Simulation summary

* WP₂ [No. 36], point defect Ge_P (4-fold site), substituted fraction x = 1/24: r²SCAN+SOC electronic density of states near the Fermi level (within about 0.4 eV) 0.191 states/eV per atom